DFT results

Compound & System & Functional & Remark & Vacuum-level difference ΔE$_{vac}$ between the two sides (absolute value) [eV] \\
\hline
t-HfO$_{2}$ (001) slab in vacuum (P42/nmc, 2 cation layers) & orientation given for a 3.6 × 3.6 × 5.2 Å bulk cell, each surface carrying 2 adsorbed H$_{2}$O per 25 Å² & HSE06 on r²SCAN+rVV10 geometries & not checked against measurements; the film left that phase as it relaxed, and what it became depends on the search; sensitive to the arrangement of H & 0.01 \\